Relaxed structures from a DFT study of the reaction N-Al(NH2)(OiPr)* + NH3 → N-Al(NH2)2* + iPrOH (co-reactant's ligand exchange; following N-H* + AlMe2(OiPr) → N-AlMe(OiPr)* + CH4 and then N-AlMe(OiPr)* + NH3 → N-Al(NH2)(OiPr)* + CH4; the grafted Al is bonded to one N and two NH2 of the surface) on β-Si3N4(0001) with 6.0 NH2 and 6.0 NH per nm²

They can include metastable forms, forms that only their symmetry keeps from distorting, and reference structures, such as a clean host or a free molecule. Many lattices were held, and may come from another functional. Learned potentials proposed many of the starting structures, and made any amorphous part.

A slab (1 Al, 48 H, 71 N and 45 Si atoms), relaxed in r2SCAN+rVV10 with the first 60 atoms held:
165
Lattice="13.1581 0 0 -6.5791 11.3953 0 0 0 27.5" pbc="T T F"
H 10.907 0.976 6
H 6.859 1.361 6
H 1.971 1.461 6
H 4.328 4.775 6
H 0.28 5.159 6
H 8.55 5.26 6
H -2.251 8.573 6
H 6.859 8.958 6
H 1.971 9.058 6
H 4.546 1.866 6.36
H -0.657 2.727 6.36
H 9.268 3.005 6.359
H -2.033 5.664 6.36
H 5.922 6.525 6.36
H 2.69 6.803 6.359
H 4.546 9.463 6.36
H -0.657 10.323 6.36
H -3.89 10.602 6.359
N 8.772 0 7.197
Si 10.487 0.212 7.197
Si 7.731 1.378 7.197
Si 1.52 2.207 7.197
N -0.203 2.392 7.197
N 4.609 2.426 7.197
N 8.752 2.779 7.197
N 2.193 3.798 7.197
Si 3.908 4.011 7.197
Si 1.152 5.177 7.197
Si 8.099 6.006 7.197
N -1.97 6.225 7.197
N 6.376 6.19 7.197
N 2.173 6.577 7.197
N -4.386 7.597 7.197
Si -2.672 7.809 7.197
Si 7.731 8.975 7.197
Si 1.52 9.804 7.197
N -0.203 9.989 7.197
N 4.609 10.023 7.197
N -4.406 10.375 7.197
N 4.386 0 8.649
N 10.985 1.02 8.649
N 1.97 1.372 8.649
N 6.782 1.406 8.649
Si 5.059 1.591 8.649
Si -1.152 2.42 8.649
Si 9.251 3.586 8.649
N -2.193 3.798 8.649
N 4.406 4.818 8.649
N 0.203 5.205 8.649
N 8.549 5.171 8.649
Si -1.52 5.39 8.649
Si 5.427 6.218 8.649
Si 2.672 7.384 8.649
N 4.386 7.597 8.649
N -2.173 8.617 8.649
N 1.97 8.969 8.649
N 6.782 9.003 8.649
Si 5.059 9.188 8.649
Si -1.152 10.017 8.649
Si -3.908 11.183 8.649
Si 10.491 0.201 10.092
Si 7.735 1.384 10.099
Si 1.505 2.208 10.1
N -0.22 2.389 10.096
N 4.619 2.417 10.1
N 8.756 2.787 10.091
N 2.193 3.795 10.113
Si 3.91 4.004 10.1
Si 1.16 5.185 10.095
Si 8.095 6.005 10.094
N -1.958 6.213 10.093
N 6.37 6.19 10.094
N 2.186 6.585 10.099
N -4.378 7.594 10.116
Si -2.661 7.797 10.098
Si 7.74 8.975 10.089
Si 1.509 9.801 10.11
N -0.221 9.991 10.099
N 4.627 10.017 10.112
N -4.406 10.387 10.101
N 2.19 11.393 10.12
N 10.95 1.038 11.537
Si 9.257 3.594 11.541
N 0.21 5.188 11.539
N 8.58 5.178 11.534
Si -1.498 5.382 11.548
Si 5.419 6.224 11.549
N 6.8 8.946 11.537
N 1.939 1.377 11.554
N 6.789 1.414 11.555
Si 5.068 1.597 11.568
Si -1.164 2.407 11.556
N 4.389 4.827 11.552
Si 2.684 7.398 11.56
N 4.395 7.612 11.618
N -2.171 8.603 11.553
N 1.969 8.98 11.569
Si 5.08 9.205 11.606
Si -1.176 10.016 11.555
Si -3.937 11.197 11.571
N 4.366 0.008 11.665
N -2.188 3.798 11.655
N 8.74 2.722 12.925
N 6.426 6.165 12.935
N -1.985 6.251 12.939
N 2.183 6.53 12.945
N -0.182 10.016 12.942
Si 10.474 0.161 12.952
Si 7.734 1.339 13.005
Si 1.53 2.21 13.018
N -0.182 2.399 12.968
N 4.571 2.474 12.963
Si 3.869 4.037 13
Si 1.148 5.184 12.999
Si 8.119 5.976 12.997
Si -2.666 7.817 13.011
Si 7.748 8.908 12.96
Si 1.511 9.788 13.039
N 4.712 10.087 13.009
N -4.472 10.319 12.95
N 2.171 3.808 13.103
N 8.792 7.558 13.142
N 2.2 11.373 13.128
H 4.098 1.83 13.605
H -0.465 3.157 13.594
H -2.39 5.615 13.625
H -0.503 10.722 13.606
H 9.416 2.825 13.674
H 5.899 5.715 13.7
H 2.129 7.201 13.728
H -3.812 10.413 13.719
H 6.164 7.885 14.173
N 6.762 1.255 14.423
N 2.145 1.426 14.422
H 11.828 1.431 14.435
N 4.441 4.853 14.437
N 0.166 5.112 14.422
N 8.637 5.15 14.43
N -2.267 8.707 14.435
N 6.664 8.761 14.379
N 11.049 0.777 14.505
N 1.841 8.898 14.469
H -1.308 9.009 14.539
H 6.049 1.95 14.586
H 8.212 4.249 14.608
H -0.491 5.867 14.565
H 1.545 0.67 14.796
H 3.821 5.585 14.764
Al 5.385 10.227 14.808
H 1.025 8.641 15.008
H 2.616 9.2 15.089
H 10.354 1.098 15.168
H 2.277 2.103 15.167
H 4.664 4.23 15.203
H 7.245 8.551 15.188
H 7.188 0.902 15.268
H 0.687 4.908 15.266
H 8.596 5.729 15.26
H -2.635 8.328 15.297
N -6.418 11.121 15.738
N 4.204 9.427 16.004
H 4.24 8.415 16.087
H -0.103 0.524 16.305
H -5.804 10.56 16.321
H 4.254 9.783 16.952
